| compound | symmetry | system | theory | remark | result |
|---|---|---|---|---|---|
| polar o-HfO2 with 6.25% of the cations replaced by Y and 1.56% of the O sites left vacant as compensation | - | (001) film, +2% biaxial strain, Hf30Y2O63 SQS cell, homogeneous polarization switching via Pbcm with O crossing the cation planes | r2SCAN+rVV10 | not checked against measurements | ferroelectric switching barrier 167.9 meV per formula unit; energy of the switched state relative to the initial state, with the dopant sites unchanged 3.9 meV per formula unit; P_sp (half the switching charge along c) 69.9 μC cm⁻² |
| amorphous Ga-Zn oxide (Ga:Zn = 5:1) | - | O atom (bonded to 3 Ga at 1.85 to 1.89 Å) (the lower in coupling of 2 such), defect-free, quenched sample 7 | r²SCAN | such values missed their lab check; a learned potential made the glass | ¹⁷O NMR quadrupolar coupling parameter C_Q 5.00 MHz; quadrupolar asymmetry parameter η_Q 0.05 |
| 4H-silicon carbide | - | Ga–Mg complex (Ga_Si–Mg_Si), 4H, charge state -1, S = 1, Si(h) and Si(k) sites, approx. C1 symmetry | r2SCAN on HSE06 geometries | the ground state is unsure | combined contribution of all carbon atoms to the net spin magnetisation 1.85 electrons; combined contribution of all gallium atoms to the net spin magnetisation 0.00 electrons; combined contribution of all magnesium atoms to the net spin magnetisation 0.10 electrons; combined contribution of all silicon atoms to the net spin magnetisation 0.05 electrons |
| a-SiCN:H with 39 at.% H (modeled as Si36N22C28H54) | - | one CO2 molecule, at one cell's bottleneck, in a ring of 14 Si, 8 C and 6 N atoms, centred 1.98 Å from the nearest atom of the undisturbed glass, closest contact O to H 2.27 Å | transition-state theory on r2SCAN+rVV10 | not checked against measurements; the glass is a bond-switching model; for the intact gas, which may also react with the glass; uncertain by an order of magnitude or more; a real film may be far more permeable | log₁₀[P/(mol m⁻¹ s⁻¹ Pa⁻¹)] (that cell, dilute gas, 200 °C) -17.7; log₁₀[P/(mol m⁻¹ s⁻¹ Pa⁻¹)] (that cell, dilute gas, 400 °C) -16.9 |
| fluorinated wurtzite ZnO(10-10), with 11.9 F per nm² | - | ligand transfer F* + Htfac → tfac* + HF (tfac = trifluoroacetylacetonate), which hands tfac to a top Zn atom (originally bonded to 4 F and 1 O), 1.34 nm² cell | ωB97M-V//r2SCAN+rVV10 | not checked against measurements; the surface is metastable, as it has a lower form | ΔE_ads before reaction (negative if bound) -1.03 eV; reaction energy from the separated reactants to the separated products -0.47 eV; final-state energy before desorption, relative to the separated reactants -0.73 eV; product desorption energy 0.25 eV; ΔE (separated reactants → separated products, most stable surface structure found) -0.54 eV |
| non-crystalline Ga2O3 | - | one triplet O2 molecule | rev-vdW-DF2 on r2SCAN+rVV10 geometries | not checked against measurements; a learned potential made the glass; the search can miss sites where the gas takes an electron or reacts; in some cells the gas only turns or shifts at the saddle, or the gas is partly an ion, which semilocal DFT favours, or some of the gas's spin passes to the glass, or the barrier is only a lower bound for its path, or a lower path may be missing | median permeation activation energy E_P (5 cells, maximum along the most favorable pathway through the glass, measured from the free gas) 3.29 eV; migration barrier from the lowest-energy site to the highest saddle point on the most favorable path through the glass, median across 5 simulation cells 2.41 eV |
| Ge(100)-(2×1):H,SH in which every dimer carries one SH and one H and every SH sits on the same side of the row | - | etch step (*Ge)2(*GeH)Ge(SH) + H2O(g) + H2O(g) → (*Ge)2Ge(OH)(SH) + *GeH2 + H2O(g) (H2O breaking the Ge-Ge dimer bond, with a second H2O as the proton's relay), site Ge starting with bonds to S at 2.26 Å and to Ge at 2.45, 2.46, 2.50 Å, 1.28 nm² cell | rev-vdW-DF2//r2SCAN+rVV10 | r2SCAN+rVV10 missed its lab check on barriers | activation barrier relative to the adsorbed state 1.32 eV; transition state energy with respect to the separated reactants 0.39 eV; activation energy of the reverse reaction, measured from the adsorbed products 0.65 eV; largest cumulative energy rise from any state to a later one on the reaction and desorption pathway 1.32 eV |
| gallium(III) nitride | - | S–vacancy complex (S_N–V_Ga), charge -1, spin 1/2, about C1 symmetry, nucleus: Ga with 4 N at 1.93 to 1.96 Å, 1.93 Å from the atom with the most spin | HSE | the isotropic part lacks core polarization | A_iso(⁶⁹Ga) -101 MHz; b(⁶⁹Ga) (axial hf term, A∥ = a + 2b) 1.11 MHz |
| aqueous Si-Si bond cleavage of SiF2-Si by HF2⁻ plus NH4⁺, ten-atom silicon cage capped with H, edge site, as on the (100) face (cluster model) | - | associative route in 1 M pre-associated etchant with 3 extra explicit solvent waters | ωB97M-V/SMD//B3LYP-D4 | this method missed its lab check | E_el(reactant complex) − E_el(separated reactants) -43.1 kJ mol⁻¹; E_el(TS1, Si-F formation) − E_el(separated reactants) -42.9 kJ mol⁻¹; ΔE_el (separated reactants → INT1 adduct) -61.3 kJ mol⁻¹; electronic energy change from the isolated reactants to the second intermediate (bond cleaved, center bearing a new group) -24.3 kJ mol⁻¹; TS3 ΔE_el vs. isolated reactants (Si-O forming, H transfer) -4.8 kJ mol⁻¹; ΔE_elec of the product complex vs. separated reactants -179.3 kJ mol⁻¹ |
| hydroxylated α-Al2O3(1-102), with 4.1 terminal OH and 4.1 bridging OH per nm², after adsorbing 6.6 HF per nm² | - | simulation cell with a 1.22 nm² cross-section parallel to the surface | r2SCAN+rVV10 | a rebuilt layer, which a real surface needn't reach; the starting surface has a lower form | no. of broken back bonds (whole cell) 5 |
| As dangling bond (back-bonds to one As, one Ga and one In) near Al2O3 on In0.5Ga0.5As(001) with an As-terminated surface | - | 1.4 Å into the In0.5Ga0.5As from interface 2, the lower As-terminated (001) face of In0.5Ga0.5As against Al2O3, total charge 0, reaction: among the atoms of As-H + HF, a step that breaks As-H, As-H and Al-F and forms As-F and H-H | RPBE | one path at one site in one model; the end is hardly a minimum; not checked against measurements | E_FS relative to isolated neutral passivated site + HF(g) 0.85 eV |
| α-cristobalite SiO2(101) with 4.9 single silanols per nm² | - | band of the Si-O stretch of OH bonded to Si (mixed with the motion of the slab's own bonds; 5 modes per cell) at the reacting site after the step O-SiMe3* + Si2Cl6 → O-Si(SiCl3)Cl2* + SiMe3Cl (earlier: SiMe3(NMe2) binds at O-H and loses NMe2 as HNMe2; SiCl3 = trichlorosilyl), 1.6 nm² cell | rev-vdW-DF2 | the product may have lower forms | mean bond length ⟨r⟩ of the stretching bonds 1.636 Å |
| an extra Ni atom in hydrogenated amorphous carbon (a-C:H) with 36% H | - | charge 0, mean over cells | DD-PBE0 on r2SCAN geometries | not checked against measurements; the glass is a bond-switching model; charge or spin leaves the guest in some cells; an electronic state is unsure; a lower path may be missing | activation barrier for moving 10 Å from the ground-state site 2.55 eV |
| cubic indium sesquioxide | - | Ga–Mg complex (Ga_In–Mg_In), charge 0, spin 1/2, on the In site with 6 O at a mean 2.18 Å and the In site with 6 O at a mean 2.19 Å, about C1 symmetry, nucleus: Ga with 6 O at 2.00 to 2.15 Å, part of the defect, 2.15 Å from the atom with the most spin | DD-PBE0 on HSE06 geometries | a lower, rearranged state exists | e²qQ/h for ⁶⁹Ga 14.2 MHz; spin-up minus spin-down electron count in the atom's Voronoi cell -0.007 electrons |
| MgO | Fm-3m | B on Mg's site next to N on O's site, charge -1, spin 1/2, about Cs symmetry | PBEsol on HSE06 geometries | this charge is never the stable one | combined contribution of all boron atoms to the net spin magnetisation 0.57 electrons; combined contribution of all magnesium atoms to the net spin magnetisation 0.11 electrons; combined contribution of all nitrogen atoms to the net spin magnetisation 0.04 electrons; combined contribution of all oxygen atoms to the net spin magnetisation 0.28 electrons |
| the aqueous cleavage of the Ge-Si bond of GeH(SiH3)(OH)-SiH3 (a cluster model of SiGe) by F⁻ with NH4⁺ | - | 3 further explicit waters, etchant at 1 mol/L, its parts already together, direct path with no adduct | ωB97M-V/SMD//B3LYP-D4 | this method missed its lab check; no saddle was found, so a constrained structure stands in for it | E(TS1) − E(separated reactants), Ge–F made and Ge–Si broken 81.3 kJ mol⁻¹ |
| the gas-phase protolysis Al(C2H5)(NH2)2 + NH3 → Al(NH2)3 + C2H6 | - | - | r2SCAN-D4//ωB97X-D3(BJ) | - | 298 K reaction enthalpy -93.7 kJ mol⁻¹ |
| the aqueous reaction HCl + Hf(OH)3(NH2) → NH3 + HfCl(OH)3 | - | undissociated molecules at 1 mol/L in pure water, no explicit solvent | r2SCAN-D4/SMD//B3LYP-D4 | checked against only a few measurements | free-energy change ΔG from reactants to products at 25 °C -116.5 kJ mol⁻¹ |
| amorphous In-Ga-O with In:Ga = 1:2 | - | O atom (of a hydroxyl; neighbours Ga at 1.94 Å (which has 4 O), Ga at 2.04 Å (6 O), In at 2.46 Å (3 O); H at 0.982 Å; 0.98 Å from the defect) at interstitial H (charge -1; as a hydroxyl; nearest metals Ga at 2.5 Å, Ga at 2.6 Å, In at 2.9 Å, In at 3.1 Å and Ga at 3.3 Å) | HSE06 ΔSCF on r2SCAN geometries | a learned potential made the glass; it may ionize in a larger cell; metals trap two of the electrons, and in HSE06 such forms are almost never as stable as charge +1; without the cell's charged background, about 0.2 eV higher per unit of positive charge | ΔE_B(O 1s) with respect to the pristine-film O average 1.48 eV |
| wurtzite AlN with Sr on 4.17% of the cation sites and Si on 4.17% of the cation sites | - | stress-free, one quasi-random Al44Sr2Si2N48 cell, lowest unconstrained path found for polarization reversal in 48 formula units | r2SCAN+rVV10 | - | volume per cation site (TS) 21.76 Å³; lattice parameter ratio c/a of the transition-state structure 1.629; computed band gap (at the transition state) 3.40 eV |
| surface-bound NH3 on the (100) facet of iridium | - | 1.19 nm² of surface per periodic cell | harmonic free energies on optB88-vdW//rev-vdW-DF2 | rough, and ignores reactions | coverage in equilibrium with 10 Pa of NH3 at 200 °C 0.8 per nm²; coverage in equilibrium with 10 Pa of NH3 at 300 °C 0.8 per nm²; coverage in equilibrium with 10 Pa of NH3 at 400 °C 0.0 per nm² |
| α-Ga2O3 (R-3c) with F on 1.04% of the O sites (6.5×10²⁰ cm⁻³) | - | periodic array of neutral dopants, at the undoped r2SCAN lattice, no spin-orbit coupling | r²SCAN | the same calculation in HSE06 missed its lab check | computed shift in bandgap energy from the undoped to the doped crystal (host-like band edges) -0.037 eV |
| trigonal tungsten semicarbide | P-31m | F bound to the W vacancy, F coordination: 3 W + 1 C, incl. E_f(V_W) vs. elemental W, F source: HF, H2 released | r2SCAN+rVV10 on rescaled r2SCAN geometries | not checked against measurements | heat of solution without zero-point correction 2.21 eV; solution energy including r2SCAN zero-point energy 2.16 eV |
| a Si dangling bond (backed by three Si) near the interface of HfSiO4 on Si(001) | - | 0.5 Å into the Si from interface 2, the lower (001) face of Si against HfSiO4, total charge 0, reaction: Si• + H2O → Si-OH + H | HISS | one path at one site in one model; the released atom ends up bonded, not free; an end point may not be fully relaxed; the path dips below its start; not checked against measurements | energy of the reaction-path starting point relative to the neutral dangling bond and H2O at infinite separation -0.05 eV |